Calculated properties

AlFe<sub>2</sub> (I4<sub>1</sub>/amd) was studied in r2SCAN, where its absorption cross section per unit volume of a small sphere in water from 400 to 700 nm equals 18 μm²/μm³ and its absorption cross section per unit volume of a small sphere in water from 700 to 1350 nm equals 5.0 μm²/μm³. Within r2SCAN, AuPd<sub>2</sub>Sc (Pmmn) is found to have an absorption cross section per unit volume of a small sphere in water from 400 to 700 nm of 14 μm²/μm³ and an absorption cross section per unit volume of a small sphere in water from 700 to 1350 nm of 7.0 μm²/μm³. Within r2SCAN, CrFe6Ge (Pm-3) is found to have an absorption cross section per unit volume of a small sphere in water from 400 to 700 nm of 13 μm²/μm³ and an absorption cross section per unit volume of a small sphere in water from 700 to 1350 nm of 3.8 μm²/μm³. Ta<sub>2</sub>Zr (Fd-3m) was studied in r2SCAN, where its absorption cross section per unit volume of a small sphere in water from 400 to 700 nm equals 9.5 μm²/μm³ and its absorption cross section per unit volume of a small sphere in water from 700 to 1350 nm equals 4.9 μm²/μm³. NbTi<sub>4</sub>C<sub>4</sub> (I4/m) was studied in r2SCAN, where its absorption cross section per unit volume of a small sphere in water from 400 to 700 nm equals 14 μm²/μm³ and its absorption cross section per unit volume of a small sphere in water from 700 to 1350 nm equals 4.8 μm²/μm³. Within r2SCAN, Pt<sub>2</sub>YBa (P4/mmm) is found to have an absorption cross section per unit volume of a small sphere in water from 400 to 700 nm of 15 μm²/μm³ and an absorption cross section per unit volume of a small sphere in water from 700 to 1350 nm of 7.9 μm²/μm³. Pt<sub>9</sub>Zr<sub>2</sub>Sc (P4/mmm) was studied in r2SCAN, where its absorption cross section per unit volume of a small sphere in water from 400 to 700 nm equals 6.7 μm²/μm³ and its absorption cross section per unit volume of a small sphere in water from 700 to 1350 nm equals 2.0 μm²/μm³. Ag<sub>3</sub>SrBa<sub>2</sub> (P4/mmm) was studied in r2SCAN, where its absorption cross section per unit volume of a small sphere in water from 400 to 700 nm equals 22 μm²/μm³ and its absorption cross section per unit volume of a small sphere in water from 700 to 1350 nm equals 17 μm²/μm³. Within r2SCAN, RuCr<sub>4</sub>W (F-43m) is found to have an absorption cross section per unit volume of a small sphere in water from 400 to 700 nm of 9.2 μm²/μm³ and an absorption cross section per unit volume of a small sphere in water from 700 to 1350 nm of 2.4 μm²/μm³. AuGeSe3 (C2/m) was studied in r2SCAN+rVV10, where its absorption cross section per unit volume of a small sphere in water from 400 to 700 nm equals 13 μm²/μm³ and its absorption cross section per unit volume of a small sphere in water from 700 to 1350 nm equals 2.4 μm²/μm³. Within r2SCAN, RuMn<sub>4</sub>Nb (F-43m) is found to have an absorption cross section per unit volume of a small sphere in water from 400 to 700 nm of 8.9 μm²/μm³ and an absorption cross section per unit volume of a small sphere in water from 700 to 1350 nm of 2.7 μm²/μm³. Pd<sub>3</sub>Mg (Fm-3m) was studied in r2SCAN, where its absorption cross section per unit volume of a small sphere in water from 400 to 700 nm equals 18 μm²/μm³ and its absorption cross section per unit volume of a small sphere in water from 700 to 1350 nm equals 5.0 μm²/μm³. LaCa<sub>2</sub>SrSe<sub>4</sub> (P2/m) was studied in r2SCAN+rVV10, where its absorption cross section per unit volume of a small sphere in water from 400 to 700 nm equals 2.4 μm²/μm³ and its absorption cross section per unit volume of a small sphere in water from 700 to 1350 nm equals 20 μm²/μm³. DyCuPb (P63/mmc) was studied in r2SCAN, where its absorption cross section per unit volume of a small sphere in water from 400 to 700 nm equals 17 μm²/μm³ and its absorption cross section per unit volume of a small sphere in water from 700 to 1350 nm equals 4.3 μm²/μm³. Within r2SCAN, Au<sub>2</sub>PtMg<sub>3</sub>Y<sub>3</sub> (P-62m) is found to have an absorption cross section per unit volume of a small sphere in water from 400 to 700 nm of 27 μm²/μm³ and an absorption cross section per unit volume of a small sphere in water from 700 to 1350 nm of 6.3 μm²/μm³. Within r2SCAN, Sc2PtAu (Fm-3m) is found to have an absorption cross section per unit volume of a small sphere in water from 400 to 700 nm of 30 μm²/μm³ and an absorption cross section per unit volume of a small sphere in water from 700 to 1350 nm of 6.3 μm²/μm³. IrNiTa (C2/m) was studied in r2SCAN, where its absorption cross section per unit volume of a small sphere in water from 400 to 700 nm equals 9.5 μm²/μm³ and its absorption cross section per unit volume of a small sphere in water from 700 to 1350 nm equals 4.0 μm²/μm³. Within r2SCAN, NiSc<sub>2</sub>Si (Amm2) is found to have an absorption cross section per unit volume of a small sphere in water from 400 to 700 nm of 20 μm²/μm³ and an absorption cross section per unit volume of a small sphere in water from 700 to 1350 nm of 5.2 μm²/μm³. Within r2SCAN, La<sub>5</sub>Si<sub>3</sub>C (P6<sub>3</sub>/mcm) is found to have an absorption cross section per unit volume of a small sphere in water from 400 to 700 nm of 15 μm²/μm³ and an absorption cross section per unit volume of a small sphere in water from 700 to 1350 nm of 5.9 μm²/μm³. Within r2SCAN, NbPt4Zn3 (P4/mmm) is found to have an absorption cross section per unit volume of a small sphere in water from 400 to 700 nm of 17 μm²/μm³ and an absorption cross section per unit volume of a small sphere in water from 700 to 1350 nm of 4.1 μm²/μm³. UTcNi2 (P4/mmm) was studied in r2SCAN, where its absorption cross section per unit volume of a small sphere in water from 400 to 700 nm equals 7.0 μm²/μm³ and its absorption cross section per unit volume of a small sphere in water from 700 to 1350 nm equals 3.1 μm²/μm³. Within r2SCAN, Ga<sub>2</sub>IrSc<sub>5</sub> (I4/mcm) is found to have an absorption cross section per unit volume of a small sphere in water from 400 to 700 nm of 19 μm²/μm³ and an absorption cross section per unit volume of a small sphere in water from 700 to 1350 nm of 5.5 μm²/μm³. Within r2SCAN, Ti4TaAl3 (P4/mmm) is found to have an absorption cross section per unit volume of a small sphere in water from 400 to 700 nm of 14 μm²/μm³ and an absorption cross section per unit volume of a small sphere in water from 700 to 1350 nm of 4.2 μm²/μm³. Within r2SCAN, CuPt<sub>2</sub>Nb (Pmmn) is found to have an absorption cross section per unit volume of a small sphere in water from 400 to 700 nm of 9.4 μm²/μm³ and an absorption cross section per unit volume of a small sphere in water from 700 to 1350 nm of 3.4 μm²/μm³. Within r2SCAN, Sn<sub>2</sub>NiLa<sub>6</sub> (Fm-3m) is found to have an absorption cross section per unit volume of a small sphere in water from 400 to 700 nm of 17 μm²/μm³ and an absorption cross section per unit volume of a small sphere in water from 700 to 1350 nm of 5.9 μm²/μm³. Within r2SCAN, CaCd4 (Immm) is found to have an absorption cross section per unit volume of a small sphere in water from 400 to 700 nm of 17 μm²/μm³ and an absorption cross section per unit volume of a small sphere in water from 700 to 1350 nm of 4.1 μm²/μm³. Within r2SCAN, Zr<sub>3</sub>HfSc<sub>4</sub>N<sub>8</sub> (R-3m) is found to have an absorption cross section per unit volume of a small sphere in water from 400 to 700 nm of 42 μm²/μm³ and an absorption cross section per unit volume of a small sphere in water from 700 to 1350 nm of 3.5 μm²/μm³. Within r2SCAN, Al<sub>6</sub>Ga<sub>12</sub>Ge (R-3) is found to have an absorption cross section per unit volume of a small sphere in water from 400 to 700 nm of 6.5 μm²/μm³ and an absorption cross section per unit volume of a small sphere in water from 700 to 1350 nm of 1.4 μm²/μm³. Pt<sub>4</sub>MgYSi<sub>2</sub> (Amm2) was studied in r2SCAN, where its absorption cross section per unit volume of a small sphere in water from 400 to 700 nm equals 16 μm²/μm³ and its absorption cross section per unit volume of a small sphere in water from 700 to 1350 nm equals 5.7 μm²/μm³. Within r2SCAN, CuPd<sub>4</sub>Y<sub>2</sub>As<sub>3</sub> (P-4m2) is found to have an absorption cross section per unit volume of a small sphere in water from 400 to 700 nm of 19 μm²/μm³ and an absorption cross section per unit volume of a small sphere in water from 700 to 1350 nm of 7.2 μm²/μm³. Ga<sub>3</sub>RhTi<sub>4</sub> (P4/mmm) was studied in r2SCAN, where its absorption cross section per unit volume of a small sphere in water from 400 to 700 nm equals 15 μm²/μm³ and its absorption cross section per unit volume of a small sphere in water from 700 to 1350 nm equals 4.5 μm²/μm³. Within r2SCAN, Sc2IrAgC (P4/mmm) is found to have an absorption cross section per unit volume of a small sphere in water from 400 to 700 nm of 20 μm²/μm³ and an absorption cross section per unit volume of a small sphere in water from 700 to 1350 nm of 6.5 μm²/μm³.